Calculated properties

[Stillinger-Weber (force field)] ordered ZnS₀.₂Te₀.₈ (space group Imm2): min. optical phonon freq. at Γ (imag. as negative) = 53.20 cm-1